Relaxed structures from a DFT study of an S vacancy near the interface of amorphous HfO2 on monolayer MoS2

They can include metastable forms and reference structures, such as a clean host or a free molecule. Learned potentials proposed many of the starting structures, and made any amorphous part.

A reaction's end (H10Hf46Mo16O96S31, charge +2), relaxed in r2SCAN+rVV10:
199
Lattice="12.6898 0 0 0 10.9897 0 0 0 19.6023" pbc="T T T"
S 1.459 1.21 1.531
S 4.603 1.248 1.508
S 7.759 1.203 1.489
S 10.975 1.212 1.533
S 6.138 3.977 1.534
S 9.375 3.96 1.504
S 12.591 3.961 1.538
S 7.759 6.73 1.529
S 10.987 6.709 1.506
S 3.038 9.506 1.543
S 6.204 9.494 1.549
S 12.583 9.467 1.526
S 3.052 3.981 1.624
S 1.494 6.721 1.574
S 4.588 6.744 1.611
S 9.386 9.477 1.55
Mo 7.759 3.046 3.046
Mo 3.046 0.342 3.093
Mo 6.18 0.341 3.071
Mo 9.357 0.319 3.083
Mo 12.561 0.297 3.107
Mo 1.464 3.017 3.138
Mo 4.62 3.006 3.121
Mo 10.967 3.056 3.075
Mo 6.196 5.811 3.115
Mo 9.369 5.806 3.053
Mo 12.569 5.8 3.092
Mo 10.99 8.541 3.07
Mo 1.465 8.568 3.116
Mo 4.623 8.604 3.128
Mo 7.781 8.559 3.101
Mo 3.056 5.821 3.185
H 4.624 1.272 4.077
S 7.742 1.245 4.627
S 10.936 1.235 4.633
S 6.235 3.949 4.647
S 9.359 3.972 4.605
S 12.527 3.969 4.649
S 7.807 6.722 4.647
S 10.95 6.701 4.614
S 9.397 9.451 4.613
S 12.552 9.453 4.648
S 1.465 1.194 4.667
S 1.432 6.745 4.693
S 4.656 6.768 4.708
S 3.053 9.531 4.671
S 6.2 9.536 4.664
S 2.912 3.999 4.829
H 4.077 3.233 5.097
H 9.088 10.122 6.705
O 2.437 2.078 7.155
H 9.033 3.455 7.16
H 11.087 7.471 7.156
O 11.836 10.689 7.217
O 12.033 2.608 7.279
O 9.099 10.861 7.323
H 6.248 5.486 7.423
O 12.028 7.556 7.354
O 6.661 6.365 7.508
Hf 10.691 1.235 7.58
O 1.554 4.816 7.566
O 3.584 6.686 7.578
O 5.26 3.928 7.719
O 4.257 9.852 7.783
O 8.929 2.837 7.903
O 1.85 9.832 7.912
O 5.115 1.146 8.211
Hf 3.045 0.566 8.295
Hf 0.996 2.907 8.317
Hf 3.551 4.799 8.274
O 10.959 5.031 8.31
Hf 12.602 9.331 8.39
Hf 0.045 5.866 8.549
O 7.516 9.033 8.452
Hf 6.534 2.641 8.643
Hf 3.201 8.278 8.611
Hf 5.928 10.265 8.827
O 1.239 7.569 9.013
O 7.448 0.736 9.22
Hf 7.154 7.097 9.24
O 0.993 1.16 9.258
O 9.061 6.481 9.404
O 10.648 8.892 9.38
Hf 9.045 10.108 9.405
O 10.454 0.737 9.457
O 2.922 3.246 9.54
O 7.418 4.451 9.519
O 5.244 8.144 9.545
Hf 9.556 4.449 9.598
O 0.529 4.305 9.859
O 3.662 5.604 10.139
O 3.114 0.224 10.289
O 0.391 9.755 10.331
O 12.146 6.594 10.421
O 5.887 2.596 10.497
O 11.075 3.235 10.557
O 3.001 8.337 10.737
O 8.391 8.593 10.83
O 5.739 10.633 10.756
Hf 10.164 7.4 10.929
O 8.507 2.712 10.993
O 6.449 6.279 11.066
Hf 1.108 0.572 11.169
Hf 0.828 7.986 11.157
O 8.822 0 11.3
Hf 10.261 1.623 11.325
Hf 4.568 7.033 11.289
Hf 7.049 1.123 11.416
Hf 2.901 4.035 11.43
O 10.211 5.386 11.362
Hf 6.798 4.221 11.536
Hf 12.156 4.719 11.619
Hf 3.988 10.252 11.842
O 1.473 5.473 11.934
O 1.743 2.354 12.064
O 11.595 8.318 12.108
O 12.003 0.811 12.195
O 4.84 4.314 12.263
O 5.187 8.664 12.468
O 2.021 10.305 12.467
Hf 8.221 9.358 12.751
O 4.496 0.695 13.025
O 6.813 2.496 13.021
O 8.146 4.742 13.018
O 9.239 7.452 12.972
O 1.463 7.941 13.012
O 3.717 6.613 13.131
O 7.089 10.938 13.167
O 9.766 1.751 13.298
O 12.266 3.626 13.349
O 9.918 9.892 13.513
O 12.156 6.2 13.614
O 2.747 4.075 13.659
Hf 1.753 6.128 13.966
Hf 11.027 7.995 14.043
Hf 11.145 0.411 14.137
Hf 1.288 2.648 14.125
O 5.982 6.019 14.191
Hf 8.498 3.084 14.269
Hf 4.994 7.819 14.323
Hf 5.856 0.954 14.432
Hf 4.605 4.527 14.427
Hf 8.017 6.35 14.378
O 7.152 8.386 14.381
Hf 1.57 9.513 14.364
O 12.218 9.64 14.553
O 1.675 0.599 14.658
O 3.527 9.172 14.823
O 4.757 2.57 15.131
Hf 11.533 4.84 15.144
O 9.957 6.229 15.114
O 12.415 1.821 15.348
O 0.901 4.621 15.301
O 1.357 7.591 15.359
O 7.485 1.857 15.522
O 10.15 3.334 15.455
O 7.777 4.591 15.508
O 3.396 5.871 15.466
O 5.68 10.375 15.664
O 10.148 0.604 15.815
O 9.868 8.786 15.874
O 2.235 2.658 16.102
O 11.95 6.647 16.349
O 5.217 7.871 16.357
O 7.815 6.997 16.464
O 5.251 4.568 16.613
Hf 7.061 8.972 16.565
O 1.608 9.737 16.633
Hf 1.243 0.781 16.707
Hf 3.863 9.579 16.834
Hf 11.191 2.162 17.03
Hf 4.199 2.527 17.092
O 11.799 4.168 17.148
Hf 10.128 7.173 17.081
Hf 0.784 7.798 17.213
O 8.044 10.608 17.185
O 3.306 0.595 17.305
Hf 1.19 4.053 17.271
Hf 7.157 5.143 17.314
Hf 10.223 10.248 17.345
O 12.036 0.189 17.42
Hf 3.767 6.054 17.428
Hf 7.717 1.636 17.485
O 1.58 5.996 17.837
O 3.041 7.982 17.808
O 5.771 1.635 17.932
O 11.56 8.516 17.935
O 0.514 2.286 18.016
O 3.211 4.067 18.066
O 5.622 9.522 18.143
O 9.71 1.374 18.206
O 7.765 3.517 18.174
O 9.146 5.727 18.235
O 8.897 8.565 18.24
O 5.641 6.209 18.523
H 5.819 10.423 18.453
H 9.529 4.9 18.551
H 5.795 7.114 18.826
H 8.769 8.345 19.167

A reaction's end (H10Hf46Mo16O96S31, charge +2), relaxed in r2SCAN+rVV10:
199
Lattice="12.6898 0 0 0 10.9897 0 0 0 19.6023" pbc="T T T"
S 1.382 1.389 1.518
S 7.703 1.39 1.497
S 10.909 1.398 1.542
S 9.308 4.128 1.531
S 12.516 4.132 1.542
S 1.401 6.891 1.544
S 7.708 6.902 1.519
S 10.911 6.879 1.494
S 12.511 9.65 1.508
S 2.958 9.67 1.508
S 6.15 9.675 1.526
S 9.32 9.668 1.53
S 4.536 1.418 1.585
S 2.999 4.138 1.616
S 6.086 4.147 1.573
S 4.532 6.922 1.591
Mo 10.921 8.716 3.049
Mo 2.933 0.483 3.074
Mo 6.149 0.491 3.07
Mo 9.298 0.499 3.085
Mo 12.494 0.474 3.103
Mo 1.407 3.22 3.13
Mo 7.696 3.231 3.08
Mo 10.907 3.231 3.096
Mo 2.962 5.996 3.147
Mo 6.146 6.005 3.111
Mo 9.307 5.985 3.058
Mo 12.492 5.977 3.083
Mo 1.393 8.729 3.09
Mo 7.72 8.734 3.083
Mo 4.556 8.785 3.102
Mo 4.554 3.2 3.205
H 4.534 1.782 4.492
S 7.69 1.412 4.64
S 10.88 1.4 4.64
S 9.306 4.156 4.63
S 7.748 6.916 4.643
S 10.885 6.887 4.607
S 9.336 9.621 4.589
S 12.488 9.616 4.624
S 2.977 9.693 4.643
S 6.134 9.697 4.646
S 1.398 1.379 4.653
S 2.929 4.191 4.729
S 6.196 4.199 4.68
S 12.48 4.155 4.658
S 1.362 6.912 4.672
S 4.571 6.947 4.682
H 4.503 2.542 4.946
H 9.097 10.126 6.713
O 2.451 2.045 7.148
H 9.044 3.444 7.165
H 11.092 7.449 7.164
O 11.832 10.673 7.221
O 12.05 2.593 7.271
O 9.1 10.862 7.333
H 6.269 5.456 7.427
O 12.035 7.535 7.357
O 6.682 6.336 7.505
Hf 10.7 1.23 7.592
O 1.559 4.796 7.565
O 3.596 6.662 7.572
O 5.282 3.899 7.725
O 4.264 9.822 7.78
O 8.945 2.82 7.904
O 1.856 9.806 7.908
O 5.126 1.117 8.205
Hf 3.563 4.772 8.25
Hf 3.051 0.536 8.294
Hf 1.014 2.885 8.309
O 10.966 5.008 8.313
O 7.526 9.013 8.449
Hf 12.606 9.311 8.388
Hf 0.055 5.842 8.548
Hf 6.545 2.616 8.648
Hf 3.209 8.249 8.609
Hf 5.934 10.239 8.828
O 1.246 7.545 9.012
O 7.455 0.711 9.228
Hf 7.162 7.077 9.238
O 0.999 1.137 9.254
O 9.07 6.46 9.404
O 10.653 8.872 9.379
Hf 9.052 10.091 9.408
O 10.463 0.718 9.465
O 2.933 3.221 9.526
O 7.429 4.425 9.523
O 5.252 8.117 9.543
Hf 9.564 4.429 9.602
O 0.539 4.279 9.86
O 3.667 5.58 10.122
O 3.12 0.196 10.288
O 0.396 9.732 10.328
O 12.152 6.571 10.421
O 5.892 2.571 10.501
O 11.08 3.214 10.559
O 3.009 8.31 10.736
O 8.397 8.571 10.83
O 5.743 10.608 10.757
Hf 10.171 7.379 10.929
O 8.511 2.686 11
O 6.458 6.256 11.063
Hf 1.113 0.549 11.166
Hf 0.836 7.962 11.155
Hf 10.267 1.603 11.332
Hf 4.574 6.998 11.286
O 8.829 10.967 11.305
Hf 7.053 1.098 11.419
Hf 2.902 4.013 11.415
O 10.218 5.366 11.364
Hf 6.804 4.197 11.537
Hf 12.164 4.697 11.618
Hf 3.993 10.221 11.84
O 1.48 5.453 11.93
O 1.748 2.331 12.056
O 11.601 8.296 12.109
O 12.01 0.788 12.198
O 4.841 4.3 12.253
O 5.195 8.633 12.463
O 2.025 10.278 12.463
Hf 8.226 9.334 12.751
O 4.5 0.664 13.026
O 6.813 2.473 13.025
O 8.152 4.718 13.021
O 9.244 7.428 12.973
O 1.468 7.916 13.011
O 3.723 6.588 13.131
O 7.094 10.914 13.17
O 9.771 1.725 13.304
O 12.272 3.602 13.346
O 9.922 9.865 13.517
O 12.161 6.176 13.613
O 2.752 4.05 13.652
Hf 1.758 6.102 13.964
Hf 11.033 7.971 14.044
Hf 11.149 0.385 14.14
Hf 1.294 2.623 14.12
O 5.988 5.992 14.188
Hf 8.502 3.06 14.272
Hf 4.999 7.792 14.319
Hf 5.859 0.929 14.432
Hf 4.608 4.501 14.423
Hf 8.023 6.325 14.38
O 7.157 8.36 14.382
Hf 1.575 9.487 14.361
O 12.224 9.614 14.553
O 1.679 0.574 14.653
O 3.533 9.148 14.818
O 4.761 2.546 15.13
Hf 11.538 4.815 15.143
O 9.963 6.206 15.117
O 12.419 1.795 15.346
O 0.906 4.595 15.297
O 1.364 7.565 15.357
O 7.49 1.83 15.525
O 10.155 3.309 15.456
O 7.784 4.569 15.511
O 3.399 5.84 15.464
O 5.685 10.348 15.664
O 10.153 0.577 15.819
O 9.878 8.761 15.88
O 2.24 2.632 16.097
O 11.959 6.618 16.351
O 5.218 7.841 16.354
O 7.82 6.976 16.47
O 5.257 4.544 16.611
Hf 7.061 8.947 16.564
O 1.615 9.712 16.629
Hf 1.25 0.757 16.703
Hf 3.866 9.552 16.83
Hf 11.196 2.137 17.029
Hf 4.204 2.5 17.091
O 11.804 4.143 17.146
Hf 10.139 7.148 17.084
Hf 0.795 7.771 17.213
O 8.049 10.575 17.194
O 3.312 0.569 17.3
Hf 1.196 4.027 17.267
Hf 7.16 5.119 17.317
O 12.044 0.165 17.421
Hf 3.773 6.026 17.427
Hf 10.233 10.222 17.352
Hf 7.721 1.608 17.487
O 1.589 5.967 17.84
O 3.045 7.956 17.806
O 5.775 1.605 17.931
O 11.58 8.492 17.934
O 0.518 2.263 18.012
O 3.216 4.038 18.063
O 5.625 9.489 18.141
O 9.716 1.346 18.207
O 7.771 3.491 18.172
O 9.149 5.705 18.238
O 8.929 8.54 18.259
H 9.533 4.876 18.548
O 5.639 6.177 18.531
H 5.822 10.389 18.451
H 5.793 7.08 18.841
H 8.805 8.295 19.18

A reaction's end (H10Hf46Mo16O96S31, charge +2), relaxed in r2SCAN+rVV10:
199
Lattice="12.6898 0 0 0 10.9897 0 0 0 19.6023" pbc="T T T"
S 1.373 1.304 1.516
S 4.522 1.343 1.498
S 7.659 1.313 1.522
S 10.884 1.32 1.541
S 2.963 4.09 1.541
S 6.073 4.101 1.505
S 9.288 4.067 1.514
S 12.486 4.065 1.521
S 1.381 6.831 1.539
S 10.887 6.817 1.496
S 7.679 6.855 1.532
S 2.95 9.601 1.528
S 12.489 9.576 1.513
S 4.505 6.864 1.585
S 6.106 9.608 1.598
S 9.283 9.594 1.554
Mo 2.962 0.432 3.079
Mo 9.271 0.427 3.093
Mo 12.477 0.401 3.099
Mo 6.054 0.462 3.102
Mo 1.39 3.137 3.089
Mo 4.532 3.152 3.071
Mo 7.67 3.162 3.055
Mo 10.886 3.164 3.082
Mo 2.944 5.906 3.128
Mo 6.105 5.922 3.102
Mo 9.284 5.915 3.056
Mo 12.475 5.906 3.074
Mo 10.901 8.648 3.061
Mo 1.373 8.664 3.097
Mo 4.511 8.7 3.14
Mo 7.704 8.671 3.123
H 4.574 1.307 4.065
S 1.396 1.32 4.64
S 10.865 1.338 4.641
S 7.679 1.382 4.645
S 6.098 4.056 4.628
S 9.276 4.087 4.614
S 12.477 4.078 4.634
S 7.72 6.811 4.646
S 10.871 6.81 4.608
S 9.33 9.556 4.615
S 12.47 9.551 4.633
S 2.975 4.026 4.658
S 1.351 6.822 4.665
S 4.522 6.828 4.681
S 2.938 9.627 4.667
S 6.096 9.455 4.811
H 6.032 10.88 4.995
H 9.154 10.1 6.726
O 2.456 2.02 7.154
H 9.059 3.427 7.167
H 11.118 7.432 7.163
O 11.851 10.657 7.226
O 12.066 2.579 7.274
O 9.117 10.846 7.334
H 6.288 5.453 7.434
O 12.06 7.521 7.358
O 6.699 6.335 7.511
Hf 10.721 1.215 7.592
O 1.586 4.778 7.564
O 3.62 6.653 7.577
O 5.313 3.901 7.743
O 4.293 9.81 7.776
O 8.96 2.805 7.907
O 1.881 9.794 7.915
O 5.154 1.103 8.209
Hf 3.075 0.526 8.294
Hf 1.033 2.868 8.308
Hf 3.586 4.76 8.255
O 10.993 4.995 8.318
Hf 12.63 9.297 8.392
Hf 0.083 5.828 8.55
O 7.544 9.003 8.454
Hf 3.233 8.239 8.614
Hf 6.569 2.606 8.651
Hf 5.954 10.226 8.847
O 1.271 7.532 9.015
O 7.479 0.696 9.236
Hf 7.187 7.067 9.246
O 1.019 1.125 9.263
O 9.094 6.45 9.406
O 10.676 8.861 9.382
Hf 9.074 10.08 9.413
O 10.483 0.708 9.468
O 2.96 3.207 9.527
O 7.456 4.415 9.529
Hf 9.59 4.417 9.606
O 5.274 8.112 9.552
O 0.571 4.269 9.866
O 3.684 5.571 10.125
O 3.146 0.18 10.291
O 0.42 9.717 10.333
O 12.176 6.56 10.422
O 5.92 2.559 10.504
O 11.108 3.203 10.562
O 3.031 8.296 10.742
O 8.418 8.559 10.833
O 5.769 10.6 10.774
Hf 10.195 7.368 10.931
O 8.539 2.675 11.003
O 6.48 6.245 11.067
Hf 1.137 0.535 11.17
Hf 0.86 7.948 11.159
Hf 10.294 1.592 11.334
Hf 4.594 6.984 11.292
O 8.856 10.954 11.312
Hf 7.083 1.089 11.425
Hf 2.92 4.001 11.415
O 10.242 5.355 11.366
Hf 6.827 4.187 11.54
Hf 12.188 4.686 11.621
Hf 4.014 10.208 11.847
O 1.502 5.445 11.934
O 1.771 2.318 12.06
O 11.624 8.283 12.112
O 12.034 0.775 12.203
O 4.861 4.291 12.251
O 5.216 8.62 12.469
O 2.047 10.264 12.469
Hf 8.25 9.322 12.756
O 4.517 0.647 13.04
O 6.835 2.463 13.028
O 8.177 4.706 13.022
O 9.267 7.416 12.976
O 1.49 7.904 13.017
O 3.745 6.576 13.136
O 7.12 10.904 13.176
O 9.795 1.713 13.307
O 12.296 3.59 13.349
O 9.946 9.853 13.521
O 12.184 6.164 13.618
O 2.774 4.037 13.653
Hf 1.78 6.09 13.968
Hf 11.056 7.959 14.046
Hf 11.173 0.373 14.143
Hf 1.317 2.61 14.123
O 6.012 5.98 14.188
Hf 8.526 3.048 14.273
Hf 5.022 7.779 14.324
Hf 5.882 0.914 14.437
Hf 4.631 4.49 14.422
Hf 8.047 6.313 14.382
O 7.18 8.348 14.387
Hf 1.598 9.475 14.367
O 12.247 9.602 14.558
O 1.701 0.561 14.658
O 3.557 9.134 14.825
O 4.786 2.535 15.13
Hf 11.561 4.802 15.147
O 9.988 6.194 15.119
O 0.93 4.582 15.3
O 12.443 1.784 15.35
O 1.387 7.553 15.362
O 7.514 1.818 15.525
O 10.178 3.297 15.459
O 7.809 4.557 15.512
O 3.424 5.829 15.466
O 5.708 10.336 15.673
O 10.176 0.565 15.822
O 9.903 8.747 15.882
O 2.264 2.618 16.099
O 11.983 6.602 16.358
O 5.242 7.828 16.36
O 7.844 6.963 16.473
O 5.283 4.533 16.611
Hf 7.085 8.933 16.569
O 1.639 9.7 16.635
Hf 1.273 0.744 16.708
Hf 3.891 9.54 16.837
Hf 11.219 2.124 17.033
Hf 4.229 2.488 17.09
O 11.829 4.128 17.149
Hf 10.163 7.134 17.086
Hf 0.819 7.758 17.218
O 8.074 10.562 17.195
O 3.336 0.557 17.305
Hf 1.22 4.014 17.27
Hf 7.184 5.105 17.318
O 12.067 0.153 17.425
Hf 3.798 6.016 17.427
Hf 10.257 10.208 17.352
Hf 7.745 1.594 17.486
O 1.616 5.954 17.842
O 3.069 7.944 17.811
O 5.8 1.596 17.933
O 11.603 8.479 17.937
O 0.545 2.25 18.017
O 3.244 4.025 18.061
O 9.737 1.334 18.21
O 7.796 3.477 18.171
O 9.171 5.693 18.242
O 5.652 9.47 18.152
O 8.952 8.527 18.262
O 5.663 6.166 18.534
H 5.851 10.367 18.469
H 9.556 4.866 18.555
H 5.817 7.069 18.841
H 8.827 8.27 19.179

A reaction's end (H10Hf46Mo16O96S31, charge +2), relaxed in r2SCAN+rVV10:
199
Lattice="12.6898 0 0 0 10.9897 0 0 0 19.6023" pbc="T T T"
S 1.326 1.387 1.507
S 10.857 1.409 1.548
S 9.259 4.137 1.533
S 12.459 4.143 1.532
S 2.933 4.189 1.538
S 6.059 4.175 1.511
S 1.353 6.912 1.538
S 7.652 6.913 1.523
S 10.86 6.892 1.494
S 2.918 9.676 1.52
S 9.256 9.684 1.54
S 12.46 9.661 1.51
S 4.485 1.425 1.579
S 7.63 1.402 1.563
S 4.485 6.942 1.585
S 6.071 9.711 1.595
Mo 2.878 0.5 3.073
Mo 9.259 0.511 3.1
Mo 12.444 0.484 3.103
Mo 1.365 3.22 3.096
Mo 7.652 3.237 3.085
Mo 10.86 3.247 3.097
Mo 4.494 3.276 3.074
Mo 2.916 5.999 3.132
Mo 6.085 5.998 3.105
Mo 9.257 5.994 3.058
Mo 12.446 5.986 3.076
Mo 1.343 8.74 3.095
Mo 7.666 8.736 3.093
Mo 10.869 8.729 3.05
Mo 4.508 8.776 3.131
Mo 6.044 0.533 3.19
H 4.782 1.241 4.445
S 1.368 1.402 4.643
S 6.07 4.146 4.637
S 9.256 4.178 4.634
S 12.452 4.165 4.644
S 7.692 6.902 4.64
S 10.84 6.897 4.604
S 9.289 9.623 4.601
S 12.435 9.626 4.623
S 10.847 1.415 4.651
S 7.718 1.452 4.683
S 2.945 4.12 4.66
S 1.32 6.906 4.663
S 4.51 6.924 4.677
S 6.109 9.614 4.705
S 2.915 9.696 4.654
H 5.454 0.886 4.902
H 9.101 10.108 6.72
O 2.459 2.003 7.136
H 9.072 3.424 7.17
H 11.13 7.426 7.15
O 11.867 10.657 7.228
O 12.074 2.575 7.272
O 9.134 10.839 7.346
H 6.299 5.435 7.434
O 12.07 7.513 7.355
O 6.713 6.315 7.513
Hf 10.729 1.21 7.596
O 1.595 4.77 7.563
O 3.628 6.643 7.574
O 5.32 3.888 7.739
O 4.293 9.803 7.783
O 8.975 2.801 7.91
O 1.885 9.785 7.917
O 5.161 1.096 8.194
Hf 3.079 0.513 8.295
Hf 1.04 2.86 8.304
Hf 3.596 4.753 8.252
O 11 4.989 8.317
Hf 12.635 9.289 8.391
Hf 0.089 5.821 8.548
O 7.556 8.992 8.454
Hf 3.239 8.23 8.612
Hf 6.58 2.596 8.65
Hf 5.965 10.218 8.831
O 1.278 7.523 9.015
O 7.485 0.69 9.234
Hf 7.195 7.057 9.243
O 1.027 1.118 9.26
O 9.102 6.438 9.408
O 10.686 8.85 9.383
Hf 9.085 10.069 9.414
O 10.493 0.698 9.47
O 2.965 3.194 9.517
O 7.464 4.402 9.529
O 5.282 8.097 9.545
Hf 9.598 4.408 9.605
O 0.575 4.256 9.86
O 3.695 5.556 10.124
O 3.151 0.175 10.29
O 0.426 9.709 10.331
O 12.186 6.548 10.422
O 5.925 2.548 10.502
O 11.115 3.192 10.561
O 3.04 8.287 10.739
O 8.429 8.548 10.835
O 5.773 10.587 10.76
Hf 10.204 7.356 10.932
O 8.544 2.664 11.005
O 6.488 6.233 11.065
Hf 1.142 0.525 11.168
Hf 0.867 7.941 11.157
Hf 10.299 1.582 11.336
Hf 4.604 6.975 11.287
O 8.862 10.945 11.311
Hf 7.085 1.075 11.422
Hf 2.933 3.986 11.415
O 10.251 5.343 11.367
Hf 6.836 4.174 11.54
Hf 12.197 4.674 11.62
Hf 4.023 10.198 11.842
O 1.513 5.426 11.931
O 1.78 2.308 12.057
O 11.633 8.272 12.112
O 12.041 0.765 12.203
O 4.871 4.276 12.252
O 5.225 8.61 12.465
O 2.055 10.253 12.465
Hf 8.259 9.31 12.756
O 4.53 0.638 13.032
O 6.844 2.45 13.028
O 8.185 4.694 13.023
O 9.277 7.404 12.976
O 1.501 7.891 13.013
O 3.754 6.564 13.131
O 7.124 10.889 13.172
O 9.802 1.701 13.309
O 12.303 3.577 13.348
O 9.954 9.841 13.523
O 12.193 6.151 13.614
O 2.784 4.024 13.651
Hf 1.791 6.077 13.965
Hf 11.066 7.946 14.048
Hf 11.182 0.361 14.145
Hf 1.326 2.598 14.121
O 6.021 5.967 14.187
Hf 8.533 3.036 14.275
Hf 5.03 7.766 14.32
Hf 5.891 0.902 14.436
Hf 4.641 4.476 14.423
Hf 8.056 6.301 14.383
O 7.188 8.336 14.385
Hf 1.608 9.462 14.364
O 12.257 9.59 14.556
O 1.71 0.55 14.654
O 3.567 9.125 14.821
O 4.794 2.522 15.13
Hf 11.57 4.79 15.145
O 9.996 6.181 15.119
O 12.45 1.772 15.349
O 0.939 4.57 15.297
O 1.398 7.54 15.358
O 7.522 1.803 15.525
O 10.186 3.285 15.459
O 7.817 4.545 15.513
O 3.433 5.816 15.463
O 5.717 10.326 15.676
O 10.184 0.553 15.824
O 9.914 8.735 15.884
O 2.272 2.606 16.097
O 11.994 6.592 16.353
O 5.25 7.815 16.354
O 7.853 6.952 16.474
O 5.292 4.521 16.61
Hf 7.094 8.92 16.569
O 1.649 9.688 16.631
Hf 1.282 0.732 16.705
Hf 3.901 9.527 16.834
Hf 11.228 2.112 17.032
Hf 4.237 2.474 17.09
O 11.837 4.118 17.147
Hf 10.176 7.122 17.088
Hf 0.831 7.746 17.216
O 8.084 10.546 17.198
O 3.345 0.544 17.302
Hf 1.229 4.002 17.267
Hf 7.193 5.094 17.32
O 12.077 0.141 17.424
Hf 3.807 6.003 17.426
Hf 10.268 10.195 17.356
Hf 7.752 1.579 17.487
O 1.625 5.941 17.841
O 3.077 7.931 17.805
O 5.808 1.586 17.932
O 11.619 8.466 17.936
O 0.552 2.239 18.013
O 3.252 4.011 18.059
O 9.747 1.318 18.212
O 7.809 3.464 18.166
O 9.181 5.681 18.241
O 5.664 9.443 18.154
O 8.973 8.514 18.269
O 5.667 6.155 18.533
H 5.865 10.331 18.489
H 9.562 4.852 18.553
H 5.82 7.059 18.842
H 8.849 8.26 19.187
